First-principles data

formula; method; remark; maximum energy along the proposed reaction path, relative to the adsorbed reactant [eV]
surface reaction Al(CH3)F_ads → AlF_ads + CH3_ads over Mo(110); rev-vdW-DF2; "this method missed its lab check; no saddle, as the path falls straight to the products"; 0.01
surface reaction Rh(CO)4_ads → Rh(CO)3_ads + CO_ads over Rh(111); r²SCAN+rVV10//rev-vdW-DF2; "the same calculation in rev-vdW-DF2 missed its lab check; a ligand is bound by another atom than usual; no saddle, as the path falls straight to the products; the slab's lower magnetic state isn't used"; 0.03